| Compound | System | Theory | Remark | Result |
|---|---|---|---|---|
| amorphous In-Zn mixed oxide with a molar In-to-Zn ratio of 1:1 | nearest metal to an H on metal at interstitial H (charge -1) | HSE06 ΔSCF on r²SCAN geometries | not checked against measurements; a learned potential made the glass; some sites aren't minima in HSE06; some sites include a lasting rearrangement of the glass; most sites probably have a lower form | 1σ spread of the In 3d core-level binding-energy shift over 11 sites where that atom is In 0.30 eV |
| amorphous In-Ga-Zn oxide (In:Ga:Zn = 1:1:4) | metal atom (of those within 4 Å) whose 1s level changes most at an O vacancy (charge +2) | r²SCAN ΔSCF | not checked against measurements; a learned potential made the glass; some sites include a lasting rearrangement of the glass | 1σ spread of the In 3d core-level binding-energy shift over 6 sites where that atom is In 0.15 eV; 1σ spread of the Zn 2p core-level binding-energy shift over 17 sites where that atom is Zn 0.27 eV |
| In₂O₃ (amorphous) | metal with a share of the trapped electrons at an O vacancy holding one H (charge -1; with two electrons trapped on metals) | r²SCAN ΔSCF | not checked against measurements; a learned potential made the glass; most sites may ionize in a larger cell; some sites aren't minima in HSE06; some sites include a lasting rearrangement of the glass; most sites are probably less stable than at charge +1 | 1σ spread of the In 3d core-level binding-energy shift over 17 sites where that atom is In 0.22 eV |
| amorphous multicomponent oxide with In, Ga and Zn cations in a mole ratio of 2:1:3 | metal with a share of the trapped electrons at an O vacancy holding one H (charge -1; with two electrons trapped on metals) | LAK ΔSCF on r²SCAN geometries | not checked against measurements; a learned potential made the glass; most sites may ionize in a larger cell; some sites aren't minima in HSE06; some sites include a lasting rearrangement of the glass; most sites are probably less stable than at charge +1 | 1σ spread of the In 3d core-level binding-energy shift over 27 sites where that atom is In 0.28 eV; 1σ spread of the Zn 2p core-level binding-energy shift over 10 sites where that atom is Zn 0.33 eV |
| amorphous In-Zn oxide (In:Zn = 2:1) | metal with a share of the trapped electrons at an O vacancy holding one H (charge -1; with two electrons trapped on metals) | r²SCAN ΔSCF | not checked against measurements; a learned potential made the glass; most sites may ionize in a larger cell; some sites aren't minima in HSE06; some sites include a lasting rearrangement of the glass; most sites are probably less stable than at charge +1 | 1σ spread of the In 3d core-level binding-energy shift over 32 sites where that atom is In 0.18 eV; 1σ spread of the Zn 2p core-level binding-energy shift over 5 sites where that atom is Zn 0.26 eV |